Calculated properties

The Ga<sub>Si</sub>-Al<sub>Si</sub> associate in diamond cubic Si (charge -1, spin 1/2, about C3v symmetry, nucleus: Si with 4 Si at 2.35 to 2.36 Å, 6.09 Å from the atom with the most spin, mean of 3 alike) was studied in DD-PBE0 on HSE06 geometries (remark: the isotropic part lacks core polarization), where its isotropic part of the ²⁹Si hyperfine tensor equals -13.6 MHz and its A<sub>dip</sub>(²⁹Si) (A∥ = A<sub>iso</sub> + 2A_dip) equals -3.48 MHz.
The Vac<sub>C</sub>-F<sub>C</sub> associate in 4H-SiC (4H polytype, charge +2, spin 1/2, on the quasi-cubic site of C and the quasi-cubic site of C, about C1 symmetry, nucleus: Si with 4 C at 1.88 to 1.89 Å, 6.26 Å from the atom with the most spin) was studied in r2SCAN on HSE06 geometries (remark: the isotropic part lacks core polarization), where its isotropic part of the ²⁹Si hyperfine tensor equals -17.0 MHz and its A<sub>dip</sub>(²⁹Si) (A∥ = A<sub>iso</sub> + 2A_dip) equals -2.45 MHz.
Within PBEsol on HSE06 geometries, the H<sub>i</sub>-F<sub>i</sub> associate in alpha-quartz SiO<sub>2</sub> (charge +1, spin 1/2, about C1 symmetry, nucleus: Si with 4 O at 1.60 to 1.81 Å and 1 F at 1.63 Å, 1.81 Å from the atom with the most spin) (remark: HSE06, which gave the structure, may spread the hole too far; the isotropic part lacks core polarization) is found to have an isotropic part of the ²⁹Si hyperfine tensor of 18.2 MHz and an A<sub>dip</sub>(²⁹Si) (A∥ = A<sub>iso</sub> + 2A_dip) of -0.91 MHz.
Within PBEsol on HSE06 geometries, N<sub>i</sub> in β-Si<sub>3</sub>N<sub>4</sub> (charge +2, spin 1/2, about Cs symmetry, nucleus: Si with 4 N at 1.67 to 1.94 Å, 2.68 Å from the atom with the most spin) (remark: the isotropic part lacks core polarization) is found to have an isotropic part of the ²⁹Si hyperfine tensor of -46.7 MHz and an A<sub>dip</sub>(²⁹Si) (A∥ = A<sub>iso</sub> + 2A_dip) of -6.91 MHz.